First-principles data

We ran r²SCAN+U on LiNiSi4O10 (space group P2/c) and found that its net magnetization is 0.00 μ_B/atom.
We ran r²SCAN+rVV10 on Y8AuAs3Te4 (space group R-3m) and found that its saturation magnetization is 0.022 T and its DOS spin polarization at E_F is -50 %.